PBE run on Al5GaIn2N8 (#156), +0.8% (0001) biaxial strain finished: lattice parameter a = 3.267 angstrom, c-axis lattice parameter = 21.10 angstrom, density = 4.650 g/cm³, average nearest-neighbor distance = 1.937 angstrom, shortest Ga nearest-neighbour distance = 1.951 angstrom, maximum first-shell bond length around gallium = 1.990 angstrom